With PBEsol on r2SCAN geometries, we obtain for Cu impurity in rhodium (Rh) (Fm3̄m, #225) (remark: the same calculation in r2SCAN missed its lab check on differences between solutes) an equilibrium vacancy-mechanism diffusion activation energy Q, measured from its lowest-energy site of 3.95 eV.